Simulation summary

Compound	Space group	Case	Functional	Remark	Relative energy vs. the Pnnm polymorph [meV/atom]
InSe	Pnnm	initial symmetry P21/c	WC	doubtful: it includes the strain energy of another functional's geometry	-0.31
InS	Pnnm	initial symmetry P21/c	DFT (LDA)	-	0.00
AgAs2	Pa-3	-	DFT-PBEsol	doubtful: it includes the strain energy of another functional's geometry	-9.73
CoTe2	P-3m1	-	SevenNet-l3i5 (machine-learned potential)	doubtful: it includes the strain energy of another functional's geometry	-21.84
FeSe2	P-3m1	-	DFT (LDA)	not the ground state; doubtful: it includes the strain energy of another functional's geometry	216.0
Al2SiO5	C2/c	-	rigid-ion Morse (force field)	-	-14.81
rutile-type CaBr2	-	-	TPSS	doubtful: it includes the strain energy of another functional's geometry	-3.08
FeSb2	Pnnm	relaxed from Pnn2	DFT (LDA)	doubtful: it includes the strain energy of another functional's geometry	0.01
pyrite-type FeTe2	Pa-3	-	DFT-PBE	doubtful: it includes the strain energy of another functional's geometry	45.05
PtGe2	P6/mmm	-	PET-OMAD-S (machine-learned potential)	-	593.1
MnS2	Fd-3m	-	DFT-PBEsol	doubtful	112.4
CoSb2	Pa-3	-	DFT (LDA)	doubtful: it includes the strain energy of another functional's geometry	149.2